{"formula": "Hg₂Sb₂Te₅", "sg": "P-3m1", "case": "neutral F interstitial, periodic cell with 36 atoms", "xc": "LDA", "density of states within about 0.4 eV of the Fermi energy [states/eV per atom]": 0.342}
{"formula": "InBAsBi", "sg": "R3m", "case": "Se-for-Bi substitution, 25% Se doping", "xc": "PW91", "remark": "doubtful", "density of states within about 0.4 eV of the Fermi energy [states/eV per atom]": 0.182}
{"formula": "Ti2TaNbC4", "sg": "P2/m", "case": "neutral Nb vacancy, 32-atom cell", "xc": "AM05", "density of states within about 0.4 eV of the Fermi energy [states/eV per atom]": 0.282}
{"formula": "L12 Ni3Fe", "sg": "Pm-3m", "xc": "PBEsol", "density of states within about 0.4 eV of the Fermi energy [states/eV per atom]": 0.869, "spin polarisation near the Fermi level [%]": -57.80, "largest atomic spin magnetic moment [μ_B]": 2.833, "experiment": "ordered moment 2.99 μB (Cu3Au type, for Fe, ordered state)"}
{"formula": "NiFeB₂", "sg": "I-4m2", "case": "neutral Fe monovacancy, periodic cell with 32 atoms", "xc": "r2SCAN", "density of states within about 0.4 eV of the Fermi energy [states/eV per atom]": 0.394, "spin polarisation near the Fermi level [%]": 1.90, "net spin magnetization integrated over the cell [μ_B]": 9.053, "largest atomic spin magnetic moment [μ_B]": 1.482}
{"formula": "VTiHfN₃", "sg": "P3m1", "xc": "LDA", "density of states within about 0.4 eV of the Fermi energy [states/eV per atom]": 0.525}
{"formula": "ordered Hf₀.₇₅Zr₀.₂₅C", "sg": "Cmmm", "xc": "vdW-DF-C09", "density of states within about 0.4 eV of the Fermi energy [states/eV per atom]": 0.149}
{"formula": "PdPtSe₄", "sg": "P2/m", "case": "P-for-Se substitution (next to 1 Pd and 2 Pt), 1 of 16 replaced", "xc": "PBE+D3(BJ)", "density of states within about 0.4 eV of the Fermi energy [states/eV per atom]": 0.329}
{"formula": "Ta2TiC3", "sg": "I4/mmm", "case": "neutral Ta vacancy, 30-atom cell", "xc": "PBEsol", "density of states within about 0.4 eV of the Fermi energy [states/eV per atom]": 0.252}
{"formula": "NbMo2", "sg": "P-3m1", "case": "Ta substituting for Nb, 11.1% Ta", "xc": "PBEsol", "density of states within about 0.4 eV of the Fermi energy [states/eV per atom]": 0.557}
{"formula": "Co₂CrSi", "sg": "Fm-3m", "case": "Nb-for-Cr substitution, 1 of 8 replaced", "xc": "r2SCAN", "density of states within about 0.4 eV of the Fermi energy [states/eV per atom]": 0.411, "spin polarisation near the Fermi level [%]": 97.79, "net spin magnetization integrated over the cell [μ_B]": 31, "largest atomic spin magnetic moment [μ_B]": 2.325}
{"formula": "GeSi3", "sg": "R-3m", "case": "neutral Si-on-Ge antisite, 32-atom cell", "xc": "LDA", "density of states within about 0.4 eV of the Fermi energy [states/eV per atom]": 0.455}
{"formula": "NiCoSi₄", "sg": "P4/nmm", "case": "Ga-for-Si substitution (next to 2 Co, 2 Ni and 6 Si), 1 of 32 replaced", "xc": "PBEsol", "density of states within about 0.4 eV of the Fermi energy [states/eV per atom]": 0.208}
{"formula": "ZrCu₂MgC₂", "sg": "P4/mmm", "case": "N-for-C substitution, 25% N doping", "xc": "RPBE", "density of states within about 0.4 eV of the Fermi energy [states/eV per atom]": 0.419}
{"formula": "AlCu₃", "sg": "P2₁/m", "xc": "PBEsol+D3(BJ)", "density of states within about 0.4 eV of the Fermi energy [states/eV per atom]": 0.275}
{"formula": "TaNb2N3", "sg": "P-6m2", "case": "neutral C interstitial, 24-atom cell", "xc": "PBEsol", "density of states within about 0.4 eV of the Fermi energy [states/eV per atom]": 0.207}
{"formula": "Nb4NiSn", "sg": "P4/mcc", "xc": "LAK", "density of states within about 0.4 eV of the Fermi energy [states/eV per atom]": 0.819}
{"formula": "V₂CrTa₂N₅", "sg": "P3m1", "case": "C-for-N substitution (site 4 of 5), 20% C doping", "xc": "PBE+SOC", "density of states within about 0.4 eV of the Fermi energy [states/eV per atom]": 0.425}
{"formula": "Sn₅Li₂", "sg": "P4/mbm", "case": "Ga-for-Li substitution, 1 of 8 replaced", "xc": "PBEsol", "remark": "doubtful", "density of states within about 0.4 eV of the Fermi energy [states/eV per atom]": 0.383}
{"formula": "ordered Ta₀.₅Nb₀.₅WSe₄", "sg": "Pmm2", "case": "neutral O interstitial, periodic cell with 24 atoms", "xc": "PBE", "density of states within about 0.4 eV of the Fermi energy [states/eV per atom]": 0.245}
{"formula": "fluorite-type CoSi₂", "sg": "Fm-3m", "case": "Ni-for-Co substitution, 1 of 8 replaced", "xc": "PW91", "density of states within about 0.4 eV of the Fermi energy [states/eV per atom]": 0.321}
{"formula": "Cu₂OSe", "sg": "P-4m2", "xc": "PBE+D3(BJ)", "density of states within about 0.4 eV of the Fermi energy [states/eV per atom]": 0.414}
{"formula": "Pb₂Pd", "sg": "I4/mcm", "xc": "LDA", "density of states within about 0.4 eV of the Fermi energy [states/eV per atom]": 0.477}
{"formula": "In₂AuNi", "sg": "C2/m", "case": "Pt-for-Ni substitution (next to 2 Au, 6 In and 2 Ni), 11.1% Pt doping", "xc": "PBEsol", "density of states within about 0.4 eV of the Fermi energy [states/eV per atom]": 0.399}
{"formula": "Ti", "sg": "Cmmm", "case": "Sc substitutional (14-fold site), +3% biaxial strain in the (10-10) plane, 1/36 doping", "xc": "r2SCAN", "density of states within about 0.4 eV of the Fermi energy [states/eV per atom]": 1.023}
{"formula": "NiRuAl2", "sg": "P4/mmm", "xc": "r2SCAN", "density of states within about 0.4 eV of the Fermi energy [states/eV per atom]": 0.240, "highest Γ-point phonon frequency of the simulation cell [1/cm]": 412.2}
{"formula": "Pb₂GaHg₂Pt", "sg": "R-3m", "case": "neutral Pt monovacancy, periodic cell with 24 atoms", "xc": "LDA", "density of states within about 0.4 eV of the Fermi energy [states/eV per atom]": 0.417}
{"formula": "HfZr3N4", "sg": "P-3m1", "xc": "SCAN", "density of states within about 0.4 eV of the Fermi energy [states/eV per atom]": 0.248}
{"formula": "Nb₂TaCN₂", "sg": "C2", "case": "B-for-C substitution, 1 in every 4, with +2.4% equibiaxial strain parallel to (100) in the ordered crystal's frame", "xc": "LDA", "density of states within about 0.4 eV of the Fermi energy [states/eV per atom]": 0.469}
{"formula": "Ni₂YGe₂", "sg": "I4/mmm", "xc": "LDA", "density of states within about 0.4 eV of the Fermi energy [states/eV per atom]": 0.652}
{"formula": "Si₄Ge₃C", "sg": "P-43m", "xc": "PBE", "density of states within about 0.4 eV of the Fermi energy [states/eV per atom]": 0.094, "polycrystalline shear modulus in the Voigt-Reuss-Hill approximation [GPa]": 65.35, "VRH Young's modulus [GPa]": 158.4, "alloy formation enthalpy from the F-43m parent compounds SiGe and SiC [meV/atom]": 268.3, "VRH Poisson's ratio": 0.212, "theoretical Vickers hardness (H_v, empirical model) [GPa]": 9.868}
{"formula": "FeZr₂", "sg": "I4/mcm", "xc": "rSCAN", "density of states within about 0.4 eV of the Fermi energy [states/eV per atom]": 0.977}